Calculated properties

C–H bond cleavage on electron attachment to gas-phase CH giving H⁻ and neutral C / B2GP-PLYP-D3(BJ)//ωB97X-D3(BJ) (remark: not checked against measurements) / 0 K thermochemical limit for the reaction: 2.85 eV
amorphous InGaZnO4 of low density (4.75 g/cm³), In atom (neighbours O at 2.06, 2.09, 2.09, 2.14 and 2.29 Å; nearest metal Ga at 2.94 Å; 2.35 Å from the defect) at an O vacancy (charge +2; the missing O was bonded to 3 In; nearest metals In at 2.3 Å, In at 2.5 Å, In at 2.7 Å, Ga at 3.2 Å and Ga at 3.6 Å) / r²SCAN (remark: such values missed their lab check, which had only other elements; a learned potential made the glass) / ¹¹⁵In C_Q: 174 MHz / electric field gradient asymmetry parameter: 0.82
methylated amorphous SiO<sub>2</sub> with 2.8 × 10¹⁴ Si-CH<sub>3</sub>/cm² and 1.4 × 10¹⁴ OH/cm² (SiOCH model), FC6H4NH2 adsorbed, 1.45 nm² surface unit cell / optB88-vdW//r²SCAN+rVV10 (remark: not checked against measurements; one patch of a glass that a learned potential made; the slab may have a lower form) / adsorption energy for molecular (undissociated) adsorption, negative if favourable: -1.15 eV
reaction of adsorbed cyclo[C(O)CH<sub>2</sub>CHCHCHCHCHCH] with adsorbed O to adsorbed cyclo[C(O)CHCHCHCHCHCHCH] and OH on Cu(111) / harmonic transition-state theory on RPBE//rev-vdW-DF2 / log₁₀(k<sub>1</sub>/s⁻¹), forward step, per site with θ = 1 for each adsorbed reactant, T = 200 °C: 7.7 / log₁₀(k<sub>1</sub>/s⁻¹), forward step, per site with θ = 1 for each adsorbed reactant, T = 300 °C: 8.6 / log₁₀(k<sub>1</sub>/s⁻¹), forward step, per site with θ = 1 for each adsorbed reactant, T = 400 °C: 9.3 / log10(k<sub>rev</sub>/s⁻¹) at 300 °C, per site at unit coverages: 5.6
the reaction CH3* → CH2* + H* on Ir(111) precovered with 7.8 CH3 per nm², 1.03 nm² cell / r²SCAN+rVV10//rev-vdW-DF2 (remark: not checked against measurements; the layer rearranges into a higher form than its reference, and a lower one may exist; an adsorbed state may be short-lived) / reaction energy relative to isolated adsorbed species, without coadsorbate interactions: -0.07 eV
H<sub>2</sub>Se on hydroxylated α-Al<sub>2</sub>O<sub>3</sub>(0001) with 15.3 bridging OH per nm², non-dissociative adsorption, θ = 0.73 nm⁻² / r²SCAN+rVV10 / distortion energy of the surface on adsorption: 0.04 eV / adsorbate preparation energy: 0.03 eV / adsorbate-surface interaction energy relative to the deformed fragments: -0.51 eV / nonlocal dispersion contribution to the adsorption energy: -0.15 eV / adsorption-induced change in zero-point energy: 0.05 eV / largest harmonic wavenumber of the adsorbed species: 2416 cm^-1
gaseous Al(OAc)2, name: bis(acetato)aluminium / ωB97X-D3(BJ) / center-to-ligand d<sub>min</sub>(Al–O): 1.897 Å / longest Al–O distance from the central atom to a ligand: 1.988 Å / O-Al-O bond angle (min.): 68 degrees / maximum O-Al-O angle: 152 degrees
vacuum-separated HfO<sub>2</sub> (001) slab containing 8 cation layers and constructed from the monoclinic structure (space group P21/c), bare surfaces / PBEsol on r²SCAN+rVV10 geometries (remark: not checked against measurements) / surface energy per unit area (mean of both faces): 1.7 J/m² / total energy relative to the bulk m-phase (P21/c): 350.0 meV per cation / absolute vacuum-level difference between the two surfaces: 0.01 eV
gas-phase dissociative ionization e⁻ + OMCTS → C7H21O4Si4 (SMILES C[Si]1O[Si](C)(C)O[Si](C)(C)O[Si](C)(C)O1) + CH3⁺ + 2 e⁻, parent molecule: octamethylcyclotetrasiloxane / B2GP-PLYP-D3(BJ)//ωB97X-D3(BJ) (remark: not checked against measurements) / 0 K thermochemical limit for the reaction: 13.79 eV
Al-terminated Al<sub>3</sub>Ta(110) with an adlayer of CH<sub>3</sub>CH(CH<sub>2</sub>)CH<sub>3</sub>, 1.4 nm² surface supercell / RPBE//rev-vdW-DF2 (remark: not checked against measurements) / mean formation energy per adsorbate at 5.0 per nm², against CH<sub>4</sub>(g) and H<sub>2</sub>(g): 3.98 eV / mean formation energy per adsorbate at 5.7 per nm², against CH<sub>4</sub>(g) and H<sub>2</sub>(g): 4.48 eV
single S_Si defect 3.0 Å beneath the Si-terminated NiSi<sub>2</sub>(111) surface / rev-vdW-DF2 / height of the sulfur atom over the uppermost atoms of the pristine surface: -3.13 Å / off-site displacement of S: 0.09 Å / minimum S–Ni interatomic distance: 2.36 Å / minimum S–Si interatomic distance: 2.72 Å / Bader net atomic charge Q(S): -0.52 e / max. host atom displacement: 0.12 Å
Ru(0001)-p(2×2)-O (θ = 1/4, hcp sites), P atom (in PH2; bonded to 2 H, and to 3 Ru of the surface) of reacted PH3 (split into PH2 (on Ru) and H (on Ru)), adsorbed at an areal density of 0.99/nm² / RPBE ΔSCF on r²SCAN+rVV10 geometries (remark: not checked against measurements; other products may be lower) / ΔE<sub>B</sub>(P 2p3/2) relative to P bound to 3 H in PH<sub>3</sub>(g), with the adsorbate-free work function φ added to the Fermi-referenced E<sub>B</sub>: -2.46 eV
SrAl2Ge2 (space group P-3m1), r2SCAN structure / PBEsol + Boltzmann transport with a constant mean free path (remark: not checked against measurements; it has a gap, or nearly one, in some functional, so may be no metal) / three-axis average of the transverse orbital MR at a field-mean free path product of 100 T nm: 2.6 % / three-axis average of the transverse orbital MR at a field-mean free path product of 1000 T nm: 98 % / orbital LMR at B × MFP = 100 T nm (mean of three axes): 0.86 % / orbital LMR at B × MFP = 1000 T nm (mean of three axes): 16 %
SiC (space group No. 186), basal 30° Shockley partial, 4H polytype, Burgers vector 1/3⟨1-100⟩, line along ⟨11-20⟩, glide plane (0001), core structure: glide set, with its core atoms paired along the line, dipole array with cores 17 Å apart / r²SCAN (remark: not checked against measurements) / smallest bond angle in the carbon-core dislocation structure: 89 degrees / widest bond angle at the carbon core: 128 degrees / lower bound of the signed atomic volume change (Voronoi, vs. bulk) at the carbon core: -5.3 % / upper limit of the per-atom Voronoi volume change with respect to the perfect crystal, C core: 11.6 %
gaseous GeClBr3, name: tribromochlorogermane / binary-encounter-Bethe (BEB) theory on Hartree-Fock orbitals with an ωB97M-V threshold (remark: not checked against measurements) / total ionization cross section at an incident electron energy of 100 eV: 15.8 Å² / total ionization cross section at an incident electron energy of 200 eV: 11.9 Å² / total ionization cross section at an incident electron energy of 500 eV: 6.70 Å² / total ionization cross section at an incident electron energy of 1000 eV: 3.99 Å²
amorphous In-Zn mixed oxide with a molar In-to-Zn ratio of 1:3, Zn atom (bonded to 5 O at 1.94 to 2.15 Å), melt-quench model no. 2, without defects / HSE06 on r²SCAN geometries (remark: such values missed their lab check; a learned potential made the glass) / zinc-67 quadrupolar coupling C_Q: -14.6 MHz
amorphous mixed oxide of indium, gallium and zinc in the atomic proportions 1:1:2, O atom (bonded to 1 Ga and 2 Zn; 2.50 Å from the defect) at interstitial H (charge -1; as H on metal; nearest metals Zn at 1.7 Å, In at 2.0 Å, Zn at 2.5 Å, Ga at 3.1 Å and Zn at 3.1 Å) / LAK on r²SCAN geometries (remark: such values missed their lab check; a learned potential made the glass; usually not the lowest form at this charge) / NQCC C_Q for ¹⁷O: 4.74 MHz
cleavage of hydrogen from surface-bound CH<sub>3</sub>CH(CH<sub>3</sub>)CH<sub>3</sub>, with CH<sub>3</sub>CH(CH<sub>2</sub>)CH<sub>3</sub> and H both staying adsorbed, on RuAl(100) terminated by aluminum / rev-vdW-DF2 / C-H bond length in the transition state (breaking bond): 1.53 Å / modulus of the imaginary harmonic frequency of the transition structure on a rigid slab: 1342 cm^-1 / Bader charge on the adsorbate in the transition state (net): -0.67 e / ZPE correction to the forward barrier: -0.17 eV
dimerized silicon (100)-(2×1) whose dimers each carry one hydrogen atom and one OH group, the latter always on the same side of the row, reaction O-H* + SiH3(NiPr2) → O-SiH3* + HNiPr2 (first ligand exchange), 1.18 nm² surface cell / r²SCAN+rVV10 (remark: so low a frequency is only rough) / lower bound on the imaginary frequency of the transition state: 132 cm^-1
Pt/Rh(100) (single adatom) / r²SCAN+rVV10 (remark: the program warned about an electronic state) / distance to the closest Rh atom at the transition state for the easiest surface hop: 2.42 Å / vertical distance above the clean surface's outermost atom at the saddle of the minimum-barrier hop: 1.93 Å / Bader charge in the transition state (TS) of the easiest hop: -0.28 e / absolute Hirshfeld spin moment of the adatom at the saddle point of the easiest hop: 0.00 μ_B
hydroxylated β-Ga2O3(010), with 5.8 terminal OH and 5.8 bridging OH per nm², etch step *Ga + *OH + HF(g) → *Ga-F + H2O(g) (HF turning OH into H2O), 1.37 nm² supercell / RPBE//r²SCAN+rVV10 (remark: not checked against measurements; a better way to the gas may need less) / overall activation barrier including desorption (largest uphill energy difference from any state to a later one): 0.48 eV
amorphous Si3N4 with 4.3 NH2 and 4.3 NH per nm², reaction [C4H7O2]* + MoO2Cl2 → Cl* + [C4H7O2]MoO2Cl at a full inhibitor layer of butanoic acid (bound by nPrCOOH + NH2* → C4H7O2* + NH3; 4.3 per nm²), 1.16 nm² cell / HSE06-D3(BJ)//r²SCAN+rVV10 (remark: not checked against measurements; a higher saddle may lie on the way; from a constrained structure, not a true saddle; its edge-sharing tetrahedra may be unusually reactive; one patch of a glass that a learned potential made; other bonds change too; the slab has a lower form; the true top may be higher) / apparent barrier (transition state vs. separated reactants): 2.26 eV / activation energy from the adsorbed state: 3.39 eV
magnesium oxide MgO, Y incorporated on the Mg sublattice, atoms exchanged with reservoirs of the pure elements / r²SCAN with HSE06 band edges (remark: not checked against measurements) / defect formation energy E^f for a mid-gap Fermi level: -0.41 eV / stable charge state q at midgap E<sub>F</sub>: 1 e
anatase-phase TiO<sub>2</sub> with 1 Be substituted for Ti and 1 O atom removed in a cell of 12 formula units, most stable configuration found, cell and ions fully relaxed, Cm symmetry / GGA-PBEsol (remark: not checked against measurements) / computed VBM–CBM gap: 2.6 eV